First-principles data

With r2SCAN+rVV10, we obtain for a surface O atom (bonded to H and Ge, and to Ga of the adsorbate; 0.1 Å below the adsorbate-free surface's top heavy atom) beside the adsorbed product of the step O-H* + GaMe3 → O-GaMe2* + CH4 on Ge(100)-(2×1), with one OH and one H on each dimer, and every OH on the same side of the row (coverage 0.78 per nm²) (remark: the product may have lower forms) a bond length O-H of 0.96 Å, a bond length O-Ge of 1.86 Å and a bond length O-Ga (to the adsorbate) of 2.18 Å.